First-principles data

| crystal | system | functional | remark | result |
|---|---|---|---|---|
| H2S on amorphous SiO2 bearing 2.1 nm⁻² –OSi(CH3)3 and 2.1 nm⁻² OH | coverage 0.69 per nm², intact | rev-vdW-DF2//r²SCAN+rVV10 | not checked against measurements; one small patch, and a learned potential made the glass; the surface is metastable, as it has a lower form | adsorption energy (negative if bound) -0.33 eV |
| clean (110) facet of Mo | reaction MoCl5 → MoCl4* + Cl* at a full inhibitor layer of butyl(dimethylamino)dimethylsilane (bound by SiMe2(nBu)(NMe2) → SiC8H20N* + ½ H2; 2.0 per nm²), 1.54 nm² cell | r²SCAN+rVV10 | not checked against measurements; other bonds change too; the inhibitors move aside, over an unknown barrier | reaction energy with the products still adsorbed, referenced to the separated reactants -6.50 eV |
| gas-phase reaction TiCl4 + H2O → TiCl3(OH) + HCl | - | CCSD(T)//PBE0-D3(BJ) | not checked against measurements | enthalpy change of the reaction at 298 K 10.8 kJ mol⁻¹ |
| the reaction CH2CH* + O* → CH2C* + OH* on Pt(111) | - | harmonic transition-state theory on rev-vdW-DF2 | this method missed its lab check on barriers | common logarithm of the rate constant of the forward reaction in s⁻¹ per site, at 200 °C and unit coverages 0.2; common logarithm of the rate constant of the forward reaction in s⁻¹ per site, at 300 °C and unit coverages 2.6; common logarithm of the rate constant of the forward reaction in s⁻¹ per site, at 400 °C and unit coverages 4.2; log₁₀(k_−1/s⁻¹), reverse step, per site with θ = 1 for each reacting adsorbate, T = 300 °C 0.4 |